Computed values

compound & space group & functional & result \\
\hline
CdNi2Al & P4/mmm & LDA & theoretical energy band gap 0.00 eV \\
YGe$_{2}$ & P6/mmm, #191 & r²SCAN & volume 21.5 Å³/atom \\
Na$_{2}$SrCaMg$_{2}$Si$_{2}$N$_{6}$ & C2, #5 & PBEsol & volume 12.6 Å³/atom \\
K2NiF4-type Ca2SiO4 & I4/mmm & GLLB-SC & hole effective mass m$_{h}$* harmonically averaged over directions 1.378 mₑ \\